Calculated properties

1. tetragonal Al2CuLiS4 in I-4, No. 82, Ni on the Cu site (NiCu): r2SCAN, against HSE06's band edges position of the defect's donor level below E_CBM 2.49 eV, defect acceptor level above the valence band edge 2.90 eV, distance of the deepest charge transition level from the closer band edge 1.14 eV, peak position of the acceptor luminescence band 2.22 eV, classical carrier capture barrier ΔE_b 4.60 eV
2. PdPt3Sn4 in P-3m1, (10-10) surface: r2SCAN meta-GGA γ_surf 0.99 J/m²
3. monoclinic Mg4O10Ti3 in C2, No. 5: r2SCAN meta-GGA average volume per atom 11.0 Å3/atom
4. GaZr3Sn3NbTe4 in C2: r2SCAN meta-GGA average volume per atom 23.3 Å3/atom